Simulation summary

Calculations on niobium-site sodium in cubic BaNbO$_3$ (site fraction 1/8) with rMS-RPBEl (remark: doubtful) yield a density of states within about 0.4 eV of the Fermi energy of 0.183 states/eV per atom.